formula & symmetry & case & theory & remark & result \\
\hline
Ta2C & P-3m1, trigonal & point defect Na_{i} & PBEsol on r2SCAN geometries & not checked against measurements & dissolution energy of Na, referenced to bulk Na 8.33 eV \\
clean Ti(0001) & - & ordered monolayer of the thiol C10H5F17S (R-SH → RS* + ½ H2, R = 1H,1H,2H,2H-perfluorodecyl), 3.37 molecules per nm², 1 per cell & BEEF-vdW on rev-vdW-DF2 geometries & not checked against measurements; r2SCAN+rVV10's magnetism here may be an artefact & substrate work function before coating 4.53 eV \\
reaction SiF4* → SiF3* + F* on Si-terminated Mo3Si(110) precovered with 14.8 F per nm² & - & 1.35 nm² cell & optB88-vdW//rev-vdW-DF2 & the same calculation in rev-vdW-DF2 missed its lab check on clean surfaces' barriers; the layer has a lower arrangement that the search missed; the barrier may be too high, as the path starts above the reactants' lowest state; the surface itself rearranges; counts from the reactant's rearranged layer; the top may be too high, as its layer is in a higher form than the reactant's; may include a further rebuilding of the surface & transition-state energy relative to the gas-phase reactant 2.21 eV; change in apparent activation energy relative to the clean surface, both measured from the gas phase 1.84 eV \\
Nb at the Σ3 (112)[1-10] symmetric tilt grain boundary in fcc Cu & - & one solute atom per 0.63 nm² & RPBE & only its sign in r2SCAN was checked against measurements & solute-induced change in the work of separation per solute atom in the Rice-Wang model, lowest-energy site on either fracture surface (negative = embrittling) 0.13 eV \\
amorphous indium zinc oxide with an atomic In:Zn ratio of 1:2 & - & O atom (bonded to 1 In and 2 Zn; to 1 In and 3 Zn without the defect; 3.06 Å from the defect) at an O vacancy holding one H (charge -1; as H on metal; the missing O was bonded to 4 Zn; nearest metals Zn at 1.7 Å, Zn at 1.7 Å, Zn at 1.9 Å, Zn at 2.3 Å and Zn at 3.2 Å) & HSE06 on r2SCAN geometries & such values missed their lab check; a learned potential made the glass; it may ionize in a larger cell; metals trap two of the electrons, and in HSE06 such forms are almost never as stable as charge +1 & electric quadrupole coupling constant C_Q of the O-17 nucleus 4.02 MHz \\
arsenic vacancy near the HfO2/GaAs(110) interface & - & 5.0 Å into the GaAs from interface 1, the upper (110) face of GaAs against HfO2, at a site bonded to 4 Ga & TASK & one site in one model; the defect moves or rebonds away from this site; the same calculation in HSE06 missed its lab check & spacing of the (q/q−1) and (q+1/q) charge transition levels, U_eff = ε(q/q−1) − ε(q+1/q), at q = -1 0.33 eV; spacing of the (q/q−1) and (q+1/q) charge transition levels, U_eff = ε(q/q−1) − ε(q+1/q), at q = -2 -0.42 eV \\
Al3Nb & I4/mmm, tetragonal & N bound to the Nb vacancy, N next to 5 Al, including the vacancy's formation, N taken from N2 gas, removed Nb referred to the pure element & PBEsol on rescaled r2SCAN geometries & not checked against measurements & solution energy without ZPE correction 1.79 eV; energy of solution corrected for zero-point vibrations using r2SCAN frequencies 1.80 eV \\
atomic N adsorbed as a layer on the Ni- and Si-terminated (010) face of NiSi & - & axes b < a < c, 5.2 N atoms/nm² & r2SCAN+rVV10 on rescaled rev-vdW-DF2 geometries & the same calculation in rev-vdW-DF2 missed its lab check on pure metals & integral adsorption energy per N atom relative to gaseous NH3 − 3/2 H2, negative if exothermic -0.25 eV \\
reaction Si3H8* → SiH3SiH2* + SiH3* on Co/Si-terminated CoSi(100) precovered with 1.9 (EtCp) per nm² & - & 1.56 nm² cell & r2SCAN+rVV10//rev-vdW-DF2 & not checked against measurements; it may split as it lands; the slab's lower magnetic state isn't used & reaction energy for separately adsorbed reactants and products -1.12 eV \\
rock-salt SrO with 1 Be for Sr in 16 formula units & - & stress-free, space group R3m, pseudocubic axes a ≤ b ≤ c & PBEsol & not checked against measurements; includes local shifts around the defects & average polar displacement of Sr along a 0.039 Å; avg. Sr polar shift ∥ b 0.039 Å; average Sr polar off-centering along c 0.039 Å; polarization estimated from nominal ionic charges 13.4 μC/cm² \\
amorphous In-Ga-Zn-O (In:Ga:Zn = 3:1:1) & - & In atom (with a share of the trapped electrons; neighbours O at 2.09, 2.17, 2.26 and 2.31 Å; nearest metal In at 2.85 Å; 1.78 Å from the defect) at an O vacancy (charge 0; the missing O was bonded to 4 In; nearest metals In at 1.8 Å, In at 1.9 Å, In at 2.3 Å, In at 2.8 Å and Zn at 3.8 Å) & LAK on r2SCAN geometries & such values missed their lab check, which had only other elements; a learned potential made the glass; the structure isn't a minimum in HSE06; includes a lasting rearrangement of the glass & quadrupole coupling constant C_Q of ¹¹⁵In -290 MHz; quadrupolar asymmetry parameter ηQ 0.37 \\
MoSi2 & I4/mmm, tetragonal & vacancy-assisted Cr migration, on Mo's site, paired with a vacancy of Mo & r2SCAN & this method missed its lab check; may not be converged with the cell's size; an upper bound & diffusion activation energy at constant vacancy concentration 6.34 eV \\
AlGa3P4 & P-43m, cubic & point defect Pt_{i}, an ordered alloy & r2SCAN with HSE06 band edges & a lower state may be missing; spin-orbit coupling matters here, and is left out; less sure for a partly filled d or f shell; a charge may not be stable & E(2+/+) - E_VBM 0.02 eV; E_CBM - E(2+/+) 2.27 eV \\
Si & - & point defect Pt_{i}, net spin 1 μB at charge +1 and 0 μB at charge 0 & HSE06 & from an extrapolated curve; such values missed their lab check & relaxation energy in charge state +1, from the equilibrium geometry of charge state 0 0.10 eV; Huang–Rhys factor S for relaxation in charge state +1 from the geometry of charge state 0 3.8 \\
bilayer of GaSe-type Ga2SSe (S-Ga-Ga-Se from the bottom) on ZrS2 sliding from AbC AbbA to AbC BccB stacking & - & sites lettered from the bottom, anions in capitals, strained to a common lattice & r2SCAN+rVV10 & not checked against measurements; the shear stress is rough & peak interlayer shear stress (out of AbC AbbA stacking) 391 MPa \\
solid Ni(C14H20Si2) (C14H20Si2 has SMILES C[Si](C)(c1ccc[cH-]1)[Si](C)(C)[c-]1cccc1) & - & molecular crystal, space group P21/c, 8 formula units per primitive cell & rev-vdW-DF2 & - & density 1.394 g/cm^3; unique-axis lattice constant 16.666 Å \\
gas-phase dissociative ionization e⁻ + AlCl2(iPr-amd) → AlCl(iPr-amd) + Cl⁺ + 2 e⁻ & - & iPr-amd: N,N'-diisopropylacetamidinato & ωB97M-V//ωB97X-D3(BJ) & not checked against measurements & thermochemical threshold at 0 K 18.49 eV \\
β-Si3N4(10-10) surface with NH2 and NH densities of 4.5 and 4.5 per nm², after 3.0 HCl per nm² were adsorbed & - & 1.32 nm² cell & r2SCAN+rVV10 & - & average Bader charge on added H atoms coordinated to 1 N 0.47 e; mean H-N bond length for added H bonded to 1 N 1.038 Å \\
isolated Nb atom on defective free-standing ML 1T-SnS2 (one V_S, upper S sublayer) & - & - & HSE06+rVV10 on r2SCAN+rVV10 geometries & not checked against measurements; may not be converged; a trap on the path costs more to leave; from below, a trap on the path costs more to leave & activation energy for passing through the sheet from above, starting from the landing site 0.24 eV; permeation barrier through the sheet from the lower side, relative to the adsorption site where the atom lands 0.96 eV \\
3C-SiC & F-43m & Al on Si's site next to C on Si's site, in its lowest form at each charge & HSE06 & not checked against measurements & relaxation volume of the defect with charge -1, electron chemical potential at the VBM -6.2 Å^3; defect relaxation volume in charge state -1 at EF = E_CBM -5.8 Å^3; lowest (most negative or least positive) strain derivative of the formation energy among defect orientations, (001) biaxial tension, charge state -1, Fermi level at the valence band maximum 104 meV/%; biaxial strain coefficient of the defect formation energy ((001) plane, tensile positive), highest value over all orientations, charge state -1, Fermi energy at the valence-band edge 128 meV/%; strain derivative of the defect formation energy for uniaxial stress along [110] (tensile strain positive), charge state -1, EF at the VBM, minimum over defect orientations 48 meV/%; max ∂E_form/∂ε for [110] uniaxial stress, tension positive, maximum taken over orientations, charge state q = -1, εF = VBM 69 meV/% \\
amorphous indium gallium oxide with an atomic In:Ga ratio of 1:2 & - & O atom (bonded to 1 In and 2 Ga; 3.69 Å from the defect) at interstitial H (charge +1; as a hydroxyl; nearest metals Ga at 2.3 Å, Ga at 2.4 Å, In at 2.8 Å, Ga at 3.0 Å and Ga at 3.0 Å) & r2SCAN & such values missed their lab check; a learned potential made the glass & electric quadrupole coupling constant C_Q of the O-17 nucleus 5.33 MHz; quadrupolar asymmetry parameter ηQ 0.23 \\
surface-hydroxylated m-HfO2(-111) (2.3 OH_t and 2.3 OH_br per nm²) & - & surface O atom (bonded to 3 Hf, and to S of the adsorbate; 0.7 Å below the adsorbate-free surface's top heavy atom) beside intact adsorbed SOCl2, coverage 0.76 per nm² & r2SCAN ΔSCF on r2SCAN+rVV10 geometries & its lab check passed, but had no case like this; partly dissociated, with a bond stretched by over 18%; at best metastable, as a reacted form is lower & BE(O 1s) relative to E_vac of the surface prior to adsorption (single-line experimental calibration) 537.10 eV; EB(O 1s) − EB(substrate O 1s) 1.90 eV; initial-state O 1s chemical shift referenced to the substrate signal 1.62 eV; relaxation contribution to the O 1s chemical shift with respect to the substrate peak 0.28 eV \\
Zr(NMe2)4 adsorbed on Ge(100)-(2×1), with one OH and one H on each dimer, and every OH on the same side of the row & - & coverage 0.78 per nm², intact & r2SCAN+rVV10 & not checked against measurements; at best metastable, as a reacted form is lower in r2SCAN+rVV10 & binding energy to the surface (negative if bound) -1.35 eV \\
unsupported 6-cation-layer (111) slab cleaved from ferroelectric o-HfO2 (Pca21) & - & polar axis c, with 1 × (OH⁻ added on the positive face and H⁺ added on the negative face), doped with 1 Ti for Hf per 45 Å² cell, dopants in the outermost cation layer at the polarization's positive face & r2SCAN on r2SCAN+rVV10 geometries & not checked against measurements & dissolution energy of rutile TiO2 with displaced host cations forming monoclinic HfO2 0.016 eV per Ti \\